{"compound": "diamond cubic Si", "space_group": "Fd-3m", "system": "Se on Si's site next to a vacancy of Si, charge -1, spin 1/2, about Cs symmetry, nucleus: Si with 3 Si at 2.36 to 2.43 Å, with the most spin, mean of 2 alike", "method": "r2SCAN on HSE06 geometries", "remark": "sensitive to the k-mesh; the isotropic part lacks core polarization", "isotropic ²⁹Si hyperfine coupling a [MHz]": -486, "axial ²⁹Si hyperfine coupling b (A∥ = a + 2b) [MHz]": -20.4}
{"compound": "4H-carborundum", "system": "point defect V_Si, 4H polytype, charge -1, spin 3/2, on the hexagonal site of Si, about C3v symmetry, nucleus: Si with 4 C at 1.89 Å, 4.66 Å from the atom with the most spin, mean of 3 alike", "method": "HSE06 hybrid DFT", "remark": "the isotropic part lacks core polarization", "isotropic ²⁹Si hyperfine coupling a [MHz]": -1.33, "axial ²⁹Si hyperfine coupling b (A∥ = a + 2b) [MHz]": -0.28}
{"compound": "β-trisilicon tetranitride", "system": "point defect Fe_Si, charge 0, spin 2, about Cs symmetry, nucleus: Si with 4 N at 1.73 Å, 3.05 Å from the atom with the most spin", "method": "HSE06 hybrid DFT", "remark": "the ground state is unsure; the isotropic part lacks core polarization", "isotropic ²⁹Si hyperfine coupling a [MHz]": -3.51, "axial ²⁹Si hyperfine coupling b (A∥ = a + 2b) [MHz]": -0.59}
{"compound": "quartz (silicon dioxide)", "space_group": "P3_221", "system": "(H_i–V_Si) defect complex, charge +1, spin 1, about C1 symmetry, nucleus: Si with 4 O at 1.57 to 1.80 Å, part of the defect, 3.48 Å from the atom with the most spin", "method": "DD-PBE0 on HSE06 geometries", "remark": "the isotropic part lacks core polarization", "isotropic ²⁹Si hyperfine coupling a [MHz]": 0.07, "axial ²⁹Si hyperfine coupling b (A∥ = a + 2b) [MHz]": -0.44}